cubic intermetallic PtAl2 (No. 225), (111) cleavage, cubic fluorite phase, cleavage between two adjacent Al planes spaced 1.70 Å apart / r2SCAN meta-GGA (remark: not checked against measurements) / relaxed work of separation W_sep in the 1×1 surface cell (both surfaces combined): 2.57 J m-2 / rigid decohesion energy (sum over both surfaces, no relaxation): 2.80 J m-2 / theoretical cohesive strength for rigid-block separation: 18.6 GPa / opening displacement at peak traction: 0.51 angstrom / rigid W_sep per broken bond: 0.53 eV
TaAl3 (I4/mmm), cleavage on the (100) plane, D022 structure, cut between atomic planes 1.92 Å apart, with Ta and Al outermost on both sides / r2SCAN+rVV10 on r2SCAN geometries (remark: not checked against measurements) / relaxed work of separation W_sep in the 1×1 surface cell (both surfaces combined): 4.70 J m-2 / rigid decohesion energy (sum over both surfaces, no relaxation): 4.81 J m-2 / maximum traction under rigid separation (estimated at the r2SCAN peak-traction opening): 32.7 GPa